{"formula": "gaseous C6F5⁺", "case": "singlet, cation of: pentafluorophenyl radical", "xc": "ωB97X-D3(BJ)", "remark": "a ground state's spin is unsure", "shortest C–C bond length [Å]": 1.365, "C-C bond length (max.) [Å]": 1.456, "minimum bond length d_min(C–F) [Å]": 1.290, "longest bonded C–F distance [Å]": 1.309}
{"formula": "otherwise H-covered Si(110)", "case": "loss peak (mostly the Ge-H stretch of GeH bonded to three Si) in the infrared difference spectrum (after less before, reacting groups only, field normal to the surface, 20 cm-1 line width) of the step Cl* + H* → HCl(g) (at two bonded surface atoms (Si-Cl and Ge-H)), 1.3 nm² cell", "xc": "r2SCAN+rVV10", "remark": "the product may have lower forms", "harmonic normal-mode frequency [cm^-1]": 2069}
{"formula": "lone rhodium adatom at an A step on Rh(111) whose edge has ruthenium in every second site", "xc": "GGA-PBEsol", "remark": "the added element's arrangement is assumed", "energy change on moving from the terrace to the foot of the step [eV]": -1.342}
{"formula": "ligand-exchange pathway from Al(CH₃)₂Cl + SiH₂Cl₂ to Al(CH₃)Cl₂ + SiH₂ClCH₃ in the gas phase", "xc": "ωB97X-D3(BJ)", "ΔS‡ (298 K, 1 bar, singlet path, vs. separated reactants) [J/(mol K)]": -191.2, "zero-point energy correction to the activation enthalpy from separated reactants (singlet pathway) [kJ/mol]": 7.2}
{"formula": "a-In-Ga-O (cation ratio In:Ga = 1:5)", "case": "Ga atom (bonded to 5 O; to 4 O without the defect; 3.57 Å from the defect) at interstitial H (charge -1; as a hydroxyl; nearest metals Ga at 2.4 Å, Ga at 2.7 Å, In at 2.7 Å, Ga at 2.9 Å and Ga at 3.6 Å)", "xc": "LAK on r2SCAN geometries", "remark": "such values missed their lab check; a learned potential made the glass; metals trap two of the electrons, and in HSE06 such forms are almost never as stable as charge +1; includes a lasting rearrangement of the glass", "⁷¹Ga NMR quadrupolar coupling parameter C_Q [MHz]": 11.2}
{"formula": "formation of surface-bound ethylcyclopentadienyl and SiH₃ from adsorbed cyclo[C(CH₂CH₃)(SiH₃)CHCHCHCH] on the mixed Ni–Si termination of NiSi(111)", "xc": "RPBE//rev-vdW-DF2", "remark": "not checked against measurements", "reaction energy relative to isolated adsorbed species, without coadsorbate interactions [eV]": -1.29}
{"formula": "perovskite SrTiO₃/LaAlO₃ (110) superlattice", "case": "2 and 2 cation planes in turn, stress-free, space group P2/m, pseudocubic axes a ≤ b, single domain at 0 K and fixed strain", "xc": "DFT-LDA", "remark": "the same calculation in r2SCAN+rVV10 missed its lab check; omits the quantum motion that keeps real SrTiO3 non-polar", "mean out-of-plane relative permittivity over a field sweep of ±1 MV cm⁻¹": 43.3, "out-of-plane polarisation induced by a field of 1 MV/cm [μC/cm2]": 3.74, "energy storage density at 1 MV/cm perpendicular to the layers [J/cm³]": 1.87}
{"formula": "InGaZnO₄ in the amorphous state", "case": "O atom (bonded to 1 Ga and 3 Zn; 3.29 Å from the defect) at interstitial H (charge -1; as H on metal; nearest metals Zn at 1.7 Å, In at 1.9 Å, Zn at 2.7 Å, In at 2.9 Å and Ga at 3.3 Å)", "xc": "LAK on r2SCAN geometries", "remark": "such values missed their lab check; a learned potential made the glass; usually not the lowest form at this charge; includes a lasting rearrangement of the glass", "nuclear quadrupole coupling constant C_Q of ¹⁷O [MHz]": -3.43}
{"formula": "gas-phase dissociation GeEt2 → GeEt + C2H5", "xc": "B2GP-PLYP-D3(BJ)//ωB97X-D3(BJ)", "remark": "not checked against measurements", "0 K bond dissociation energy [eV]": 2.52}
{"formula": "amorphous Al₂O₃ with 7.2 OH/nm²", "case": "reaction GeCl4 → GeCl3* + Cl*, 1.11 nm² of surface per supercell", "xc": "ωB97M-V//r2SCAN+rVV10", "remark": "r2SCAN+rVV10 missed its lab check on barriers; a lower path may exist; includes a surface proton's move; one patch of a glass that a learned potential made; the saddle may be that of another motion; the slab has a lower form", "ΔE‡ (from the adsorbed state) [eV]": 0.93}
{"formula": "ZrCp(NMe2)3 adsorbed on bare α-quartz SiO2(0001), closed by siloxane bridges", "case": "associative (non-dissociative) adsorption at 0.70 nm⁻²", "xc": "rev-vdW-DF2//r2SCAN+rVV10", "remark": "not checked against measurements", "adsorption energy E_ads (negative = exothermic) [eV]": -0.57}
{"formula": "tetragonal ZrNi₂Al₅", "sg": "I4/mmm", "case": "at the r2SCAN equilibrium geometry", "xc": "r2SCAN + SOC + Boltzmann transport with a constant mean free path", "remark": "the same calculation in r2SCAN missed its lab check; so anisotropic that a polycrystal's value can lie far from the mean", "295 K ordinary Hall coeff. (low field, B along a, − for electrons, + for holes) [×10⁻¹⁰ m³/C]": 3.26, "ordinary weak-field Hall coefficient at 295 K with the field along the c axis (negative for electron-like carriers) [×10⁻¹⁰ m³/C]": 1.03, "orientationally averaged weak-field ordinary Hall coefficient at 295 K [×10⁻¹⁰ m³/C]": 2.52}